## bcc Mo asymmetric Σ75 (3 $\bar{4}$ 0)/(2 $\bar{1}$1 10) GB, 52.2° misorientation, with interstitial O, 142 sites prescreened with a machine-learned potential, this one at rank 2 from the most stable, 0.67 solute atoms per square nanometre
GGA-PBEsol results
remark: not checked against measurements
segregation energy from its most stable site in bulk Mo (negative if bound): -2.59 eV